First-principles data

r²SCAN predicts that Mn2CoGe2 in Amm2 has an E_form of -0.2 eV/atom.
r²SCAN predicts that EuMg(CO3)2 in R32 has an E_form of -2.3 eV/atom.
r²SCAN predicts that YAcO2Cl2 in Imma has a calculated min. direct gap of 5.44 eV.
r2SCAN+U gives RbFeMo2O8 in P-3m1 an E_form of -2.0 eV/atom.
r²SCAN gives Th4C2Cl5 in Immm a ρ of 7.38 g cm⁻³, a ΔE vs. competing phases of 151 meV atom⁻¹, an atomisation energy per atom of 5.74 eV/atom and a D(EF) of 0.54 per eV per atom.
r²SCAN predicts that RuBe4Si in F-43m has a cell volume per atom of 9 A^3/atom.
r2SCAN+rVV10 predicts that Mn4As2Te in R-3m has a highest magnetic moment on any atom of 4.27 μ_B, a net magnetization of 0.00 T and an energy of the lowest non-ferromagnetic order relative to the ferromagnetic state of -287 meV per magnetic atom.
r²SCAN gives CaBeO2 in P3121 a ρ of 3.21 g cm⁻³, a ΔE vs. competing phases of 33 meV atom⁻¹ and an atomisation energy per atom of 5.96 eV/atom.
r²SCAN gives RaBa2Mn2O8 in R-3m an E_form of -2.5 eV/atom.
r2SCAN+rVV10 predicts that KHf3Te6 in R-3 (no spin) has a shear modulus of elasticity of 13.8 GPa and a modulus of elasticity of 34.1 GPa.
r²SCAN predicts that CoCrTe in F-43m has an E_form of 0.0 eV/atom.
PBEsol predicts that Ag5Pb2O6 in P-31m has a magnetization M of 0.0 Bohr magnetons per atom.
HSE06 predicts that LiLu2NbO6 in Pmn21 has a cell volume per atom of 13 A^3/atom.
r²SCAN predicts that La2GeAs in Cmcm has an incompressibility of 66 GPa.
r2SCAN+rVV10 gives RbFeS2 in C2/c a cell volume per atom of 26 A^3/atom.
HSE06 predicts that Ba8Hf3Nb4O24 in P-3m1 has a magnetization M of 0.0 Bohr magnetons per atom.